1. the reaction 3 WOF4(g) + 3 CO(g) → W(s) + 2 WF6(g) + 3 CO2(g): CCSD(T) with measured sublimation enthalpies ΔH<sub>rxn</sub>(298 K) -0.20 eV
2. the reaction NiCp2(g) → Ni(s) + 5/3 C6H6(g): CCSD(T) with measured sublimation enthalpies ΔH<sub>rxn</sub>(298 K) -1.44 eV
3. reaction Ir(C2H4)2(acac)(g) + 7 O3(g) → Ir(s) + 9 CO(g) + 15/2 H2(g) + 7 O2(g), acac: acetylacetonate: CCSD(T) with measured sublimation enthalpies ΔH<sub>rxn</sub>(298 K) -18.77 eV
4. the reaction Co(Me-amd)2(g) + Si2H6(g) → CoSi2(s) + 2 CH3CHNCH3(g) + 2 HCN(g) + 4 H2(g), Me-amd: N,N'-dimethylacetamidinate: ωB97M(2) with measured sublimation enthalpies and rev-vdW-DF2's formation energy of the solid (remark: the same calculation in ωB97M-V missed its lab check) ΔH<sub>rxn</sub>(298 K) 0.11 eV
5. reaction Al(CH3CH(CH2)CH3)3(g) + 1/4 [CuCl]4(g) → Cu(s) + Al(CH3CH(CH2)CH3)2Cl(g) + CH3C(CH2)CH3(g) + 1/2 H2(g): ωB97M(2) with measured sublimation enthalpies (remark: the same calculation in ωB97M-V missed its lab check) ΔH<sub>rxn</sub>(298 K) -0.32 eV
6. reaction NiCp(NO)(g) + 2 SiH3N(CH3)2(g) → NiSi2(s) + 2 CH3NCH2(g) + 3/2 C2H2(g) + HCN(g) + CO(g) + 9/2 H2(g): ωB97M(2) with measured sublimation enthalpies and rev-vdW-DF2's formation energy of the solid (remark: the same calculation in ωB97M-V missed its lab check) ΔH<sub>rxn</sub>(298 K) 4.23 eV
7. the reaction PtF6(g) + 3/2 Si2H6(g) → Pt(s) + 3 SiF2(g) + 9/2 H2(g): ωB97M(2) with measured sublimation enthalpies (remark: the same calculation in ωB97M-V missed its lab check) ΔH<sub>rxn</sub>(298 K) -14.39 eV
8. the reaction MoOF4(g) + 3/16 chd(g) → Mo(s) + 1/8 CF4(g) + CF2O(g) + 3/2 HF(g), chd: 1,3-cyclohexadiene: ωB97M-V with measured sublimation enthalpies (remark: this method missed its lab check) ΔH<sub>rxn</sub>(298 K) 1.29 eV
9. reaction Ru(cymene)(chd)(g) + 23/2 O3(g) → Ru(s) + 16 CO2(g) + 17/2 H2(g) + 5/2 H2O(g), chd: 1,3-cyclohexadiene, cymene: p-cymene: CCSD(T) with measured sublimation enthalpies ΔH<sub>rxn</sub>(298 K) -90.20 eV
10. reaction Ti(CH3)2Cp2(g) + 2 SiHCl3(g) + 6 H2(g) → TiSi2(s) + 6 C2H4(g) + 6 HCl(g): CCSD(T) with measured sublimation enthalpies and rev-vdW-DF2's formation energy of the solid ΔH<sub>rxn</sub>(298 K) 5.29 eV
11. the reaction Ru(Me-amd)2(CO)2(g) + AlH(CH3)2(g) → RuAl(s) + 3 C2H4(g) + 4 HCN(g) + 2 CO(g) + 9/2 H2(g), Me-amd: N,N'-dimethylacetamidinate: ωB97M(2) with measured sublimation enthalpies and rev-vdW-DF2's formation energy of the solid (remark: the same calculation in ωB97M-V missed its lab check) ΔH<sub>rxn</sub>(298 K) 6.93 eV
12. net deposition reaction 3 Ni(CO)<sub>4</sub>(gas) + Al(CH<sub>3</sub>)<sub>3</sub>(gas) = Ni<sub>3</sub>Al(solid) + 12 CO(gas) + 3 CH<sub>3</sub>(gas): CCSD(T) with measured sublimation enthalpies and rev-vdW-DF2's formation energy of the solid ΔH<sub>rxn</sub>(298 K) 8.90 eV
13. the reaction Cu(acac)2(g) + 4 Al(CH3)3(g) → CuAl2(s) + 2 Al(acac)(CH3)2(g) + 8 CH3(g), acac: acetylacetonate: ωB97M-V with measured sublimation enthalpies and rev-vdW-DF2's formation energy of the solid (remark: this method missed its lab check) ΔH<sub>rxn</sub>(298 K) 8.47 eV
14. reaction 5 Mo((CH3)3CN)2(N(CH3)2)2(g) + Si3H8(g) → Mo5Si3(s) + 10 CH3C(CH2)CH3(g) + 20 HCN(g) + 29 H2(g): ωB97M-V with measured sublimation enthalpies and rev-vdW-DF2's formation energy of the solid (remark: this method missed its lab check) ΔH<sub>rxn</sub>(298 K) 25.06 eV
15. reaction Sc(Me-amd)Cp2(g) + 3/2 SiH3N(CH3)2(g) → ScSi(s) + 27/4 C2H4(g) + 7/2 HCN(g) + 1/2 SiH4(g), Me-amd: N,N'-dimethylacetamidinate: ωB97M-V with measured sublimation enthalpies and rev-vdW-DF2's formation energy of the solid (remark: this method missed its lab check) ΔH<sub>rxn</sub>(298 K) 9.12 eV
16. MoSi<sub>2</sub>(s) deposition via Mo(N(CH<sub>3</sub>)<sub>2</sub>)4(g) + 4 Si<sub>2</sub>Cl<sub>6</sub>(g) → MoSi<sub>2</sub>(s) + 6 SiCl<sub>4</sub>(g) + 4 CH<sub>3</sub>NCH<sub>2</sub>(g) + 2 H<sub>2</sub>(g): ωB97M(2) with measured sublimation enthalpies and rev-vdW-DF2's formation energy of the solid (remark: the same calculation in ωB97M-V missed its lab check) ΔH<sub>rxn</sub>(298 K) 0.00 eV